Simulation summary

Formula; Space group; System; Method; Remark; Result
free-standing HfO2 slab (parent phase: polar orthorhombic Pca21, orientation: (101), cation layers: 8); -; polar axis along c, 3 O replaced by NH on each surface per 36 Å² cell; r²SCAN on r²SCAN+rVV10 geometries; "not checked against measurements; includes the effect of the field from its faces' net charge; the bare film is only metastable; it may have no barrier to the lower form; only metastable"; substitution energy relative to the clean slab, per O replaced by NH, with NH3 as reactant and H2O as by-product (negative if exothermic) 0.938 eV
splitting of surface-bound Si2Cl6 into adsorbed SiCl2SiCl3 and one chlorine adatom on the silicon-terminated (10-12) face of TaSi2 precovered with 5.2 iodine atoms per square nanometer; -; simulation cell of 1.53 nm² in the surface plane; r²SCAN+rVV10//rev-vdW-DF2; "the same calculation in rev-vdW-DF2 missed its lab check on clean surfaces' barriers; the saddle has no imaginary mode on a rigid slab; it binds differently on the clean surface"; ΔE_TS relative to the clean surface (gas-phase reference for both) 1.21 eV
In-Ga-Zn oxide (amorphous, 3:2:1 metal atomic ratio); -; "O atom (bonded to 1 In, 2 Ga and 1 Zn; 2.78 Å from the defect) at interstitial H (charge -1; as H on metal; nearest metals Ga at 1.7 Å, Ga at 1.9 Å, Ga at 2.8 Å, Ga at 2.9 Å and In at 3.3 Å)"; r2SCAN; "such values missed their lab check; a learned potential made the glass; usually not the lowest form at this charge"; "¹⁷O C_Q 2.75 MHz; EFG tensor asymmetry 0.61"
splitting of adsorbed CH2N into adsorbed HCN and one hydrogen adatom on Si-terminated Mo3Si(110) with silicon predeposited at an areal density of 17.7 atoms/nm²; -; simulation cell of 1.35 nm² in the surface plane; optB88-vdW//rev-vdW-DF2; "the same calculation in rev-vdW-DF2 missed its lab check on clean surfaces' barriers; the surface itself rearranges; the layer rearranges into a lower form than its reference; the search may have missed a lower arrangement of the layer"; activation barrier for the back reaction starting from separately adsorbed products 1.01 eV
Al3Sc; #221; silver atoms randomly occupying aluminum lattice sites, Al-site fraction 4%, overall site fraction 2.9/100; PBEsol; -; "shortest Ag–Ag distance 2.92 Å; shortest Ag–Sc distance 2.91 Å; shortest Ag–Al distance 2.81 Å; shortest Sc–Sc distance 3.98 Å; shortest Sc–Al distance 2.82 Å; shortest Al–Al distance 2.84 Å"
the gas-phase abstraction Ta((CH3)3CN)(N(CH3)2)3 + OH → Ta(CH3C(CH2)(CH3)N)(N(CH3)2)3 + H2O; -; -; ωB97X-D3(BJ); -; "S(TS) − S(separated reactants) at 298 K and 1 bar on the doublet spin surface -140.9 J/(mol K); ZPE contribution to ΔH‡ relative to the separated reactants on the doublet surface -4.3 kJ mol⁻¹"
amorphous In2O3; -; In atom (bonded to 6 O at 2.12 to 2.31 Å) (the lower in coupling of 2 such), defect-free, quenched sample 6; r2SCAN; "such values missed their lab check, which had only other elements; a learned potential made the glass"; "quadrupole coupling constant C_Q of ¹¹⁵In -157 MHz; EFG tensor asymmetry 0.56"
hexagonal La2O3; P-3m1; Hf on La's site next to interstitial O, charge 0, spin 1/2, about Cs symmetry; DD-PBE0 on HSE06 geometries; this charge is never the stable one; "spin population summed over all Hf atoms 0.00 electrons; spin population summed over all La atoms -0.01 electrons; spin population summed over all O atoms 1.00 electrons"
monoclinic ZrO2(010) sandwiched between TiN(001) electrodes with an excess of 5.5 O atoms/nm²; -; "added Y atom (bonded to 7 O at 2.14 to 2.48 Å; 2.9 Å into the monoclinic ZrO2(010) from the electrode's outer plane) at Y on Zr's site (2.9 Å into the monoclinic ZrO2(010) from the electrode's outer plane) in a stack"; LAK ΔSCF on r²SCAN geometries; "atoms' shifts narrowly missed their lab check; one small model of the interface; the oxide's binding energies are probably too high"; offset of the solid's Fermi-referenced Y 3d binding energy from the vacuum-referenced Y 3d ionization energy of gaseous YF3 -8.61 eV
4H-SiC; -; Ge_C center, 4H, C(h) site, q = +1, S = 1/2; PBEsol (partly with r²SCAN force constants) + T-matrix; "not checked against measurements; the defect's scattering is probably a little low; a charged defect's resonance can depend on the cell's size; leaves out scattering by the defect's spin or reorientation; rough, as its electronic state depends on the k-points; sensitive to a small gap between the defect's levels"; lowest frequency of resonant phonon scattering, identified from phase shifts, sharp or broad 4.5 THz
H interstitial in amorphous In-Sc-O (In:Sc = 5:1); -; -; DD-PBE0; "a learned potential made the glass; leaves out levels buried in the valence band"; σ of the occupied KS level of H over sites, charge -1 0.22 eV
gas-phase ion-pair process e⁻ + TaCl4(OH) → TaCl4⁺ + OH⁻ + e⁻; -; -; CCSD(T)//ωB97X-D3(BJ); not checked against measurements; 0 K thermochemical threshold energy 9.74 eV
the reaction IrCp(CO)2* → Ir(CO)2* + (Cp)* on Ir(100); -; -; rev-vdW-DF2; "this method missed its lab check; it probably has a faster way to split"; E_TS relative to the gas-phase reactant -3.97 eV
Ge–Si bond cleavage in Ge(SiH3)2(OH)-SiH3 (a cluster model of SiGe) by NH2O⁻ in aqueous solution; -; 3 additional explicit water molecules, 1 M etchant, associative mechanism; PBE0-D3(BJ)/SMD//B3LYP-D4; this method missed its lab check; "ΔG_RC relative to isolated reactants (T = 25 °C) -2.9 kJ mol⁻¹; Gibbs free energy of the first transition state (Ge-O bond formation and H transfer) relative to the separated reactants at 25 °C 19.4 kJ mol⁻¹; Gibbs free energy at 25 °C of adduct intermediate Int1 referenced to the infinitely separated reactants 16.2 kJ mol⁻¹; ΔG(IM2) relative to isolated reactants (bond cleaved, new group on central atom, T = 25 °C) 80.8 kJ mol⁻¹; free energy of the third activated complex (H transfer) relative to the sum of the individual reactant free energies at 25 °C 87.5 kJ mol⁻¹; free energy of the product complex with respect to the isolated reactants at 25 °C 12.9 kJ mol⁻¹"
Si(100)-(2×1):Cl with one Cl per dimer Si atom; -; one impact of a neutral 25 eV Ar atom, impinging along the normal, aimed 0.1 Å from the highest Si, with the line 0.75 Å from an Cl atom 1.9 Å over the top and 0.10 Å from an Si atom in the top level, surface at 0 K; r²SCAN+rVV10 on r²SCAN geometries; "not checked against measurements; a longer run might end differently; one trajectory, not a mean; too near zero to tell its sign"; energy of the relaxed post-impact slab and all outgoing species at rest, relative to the initial slab plus the isolated projectile 0.01 eV
the reaction SiCl3* → SiCl2* + Cl* on Ni-terminated δ-Ni2Si(100) (axes b < a < c) precovered with 5.7 SiCl per nm²; -; 1.05 nm² cell; harmonic transition-state theory on RPBE//rev-vdW-DF2; the layer rearranges into a higher form than its reference, and a lower one may exist; "log10 of the forward rate constant in s⁻¹ at 200 °C 11.3; log10 of the forward rate constant in s⁻¹ at 300 °C 11.6; log10 of the forward rate constant in s⁻¹ at 400 °C 11.7; common logarithm of the rate constant of the back reaction in s⁻¹ per site, at 300 °C and unit coverages 3.9"
substitutional Ga on the Al site near the interface of Al2O3 on GaN(0001); -; 2.8 Å into the amorphous Al2O3 from interface 1, the Ga face, (0001), of GaN against Al2O3, at a site bonded to 6 O, Fermi level at the VBM of GaN, against α-Ga and fcc Al; r2SCAN; "one site in one model; not checked against measurements"; defect formation energy in charge state 0 3.16 eV
Si3H8* → SiH3SiHSiH3* + H* step on Si-terminated NbSi2(10-12) at a CH3O precoverage of 7.8 nm⁻²; -; simulation cell of 1.53 nm² in the surface plane; rev-vdW-DF2; "this method missed its lab check on clean surfaces' barriers; the surface itself rearranges; an adsorbed state may be short-lived; it may split as it lands; the barrier may be too low, as DFT didn't follow the whole path"; forward barrier E_a,fwd, referenced to the adsorbed reactant 1.96 eV
reaction Ni(dmap)2* → Ni(dmap)* + dmap* on Al/Ni-terminated NiAl(110) precovered with 21.9 Ni per nm²; -; 1.64 nm² cell, dmap: 1-dimethylamino-2-propoxide; harmonic transition-state theory on optB88-vdW//rev-vdW-DF2; "the same calculation in rev-vdW-DF2 missed its lab check on clean surfaces' barriers; the program warned about an electronic state; DFT didn't follow the whole path; may be too fast, as any rise to the separated fragments isn't counted"; "log10 of the forward rate constant in s⁻¹ at 200 °C 9.9; log10 of the forward rate constant in s⁻¹ at 300 °C 10.5; log10 of the forward rate constant in s⁻¹ at 400 °C 10.9; log10 of the reactive sticking coefficient at 300 °C 0.0"
cation-codoped polar orthorhombic HfO2 containing Ca (6.25% of cation sites) and Ta (12.5% of cation sites); -; no applied stress, one SQS realization with cell contents Hf26Ta4Ca2O64; r2SCAN; "not checked against measurements; the atoms moved further after the cell was relaxed, which leaves some stress"; "unit-cell parameter a 5.252 Å; unit-cell parameter b 5.026 Å; c lattice parameter 5.076 Å"
RhF6 + TiCl4 → RhClF5 + TiCl3F (gas-phase ligand exchange); -; -; transition-state theory with Eckart tunneling on PW6B95-D3(BJ)//ωB97X-D3(BJ); "not checked against measurements; in ωB97M-V at 300 °C it's limited by collisions, so only an upper bound; overstated, as the saddle lies below the reactants; the pair may be trapped as a complex"; "common logarithm of the high-pressure limiting rate coefficient in cm³ molecule⁻¹ s⁻¹ at 100 °C -9.7; common logarithm of the high-pressure limiting rate coefficient in cm³ molecule⁻¹ s⁻¹ at 200 °C -9.6; common logarithm of the high-pressure limiting rate coefficient in cm³ molecule⁻¹ s⁻¹ at 300 °C -9.6; common logarithm of the high-pressure limiting rate coefficient in cm³ molecule⁻¹ s⁻¹ at 400 °C -9.6"
atomic phosphorus adsorbed as a layer on Al-terminated Ni2Al3(10-11); -; simulation cell of 1.21 nm² in the surface plane; r²SCAN+rVV10//rev-vdW-DF2; not checked against measurements; "average formation energy per adsorbate with respect to PH3 and H2 gases, 0.8 adsorbates/nm² -2.25 eV; average formation energy per adsorbate with respect to PH3 and H2 gases, 2.5 adsorbates/nm² -2.22 eV; average formation energy per adsorbate with respect to PH3 and H2 gases, 4.1 adsorbates/nm² -2.15 eV; average formation energy per adsorbate with respect to PH3 and H2 gases, 5.0 adsorbates/nm² -1.81 eV; average formation energy per adsorbate with respect to PH3 and H2 gases, 6.6 adsorbates/nm² -1.31 eV; average formation energy per adsorbate with respect to PH3 and H2 gases, 8.3 adsorbates/nm² -1.07 eV"
additional H atom in a-Cu60Zr40; -; single cell, lowest-energy site, Zr neighbors at 2.07, 2.12, 2.12 and 2.14 Å, no ZPE; PBEsol on rescaled r²SCAN geometries; "the same calculation in r2SCAN missed its lab check on diffusion barriers; a learned potential made the glass"; solution energy E_sol at the lowest-energy site (per atom, referenced to H2 gas) -0.98 eV
[CH3][N]1[Si]2[N]([CH3])[C]12[CH3] adsorbed on Ni/Si-terminated NiSi(010) (axes b < a < c); -; -; RPBE//rev-vdW-DF2; the same calculation in rev-vdW-DF2 missed its lab check; formation energy referenced to gas-phase CH4, NH3, SiH4 and H2 4.38 eV